DFT results

MnFeNi intermetallic (I4mm, #107) / r2SCAN+rVV10 / calculated band gap: 0.00 eV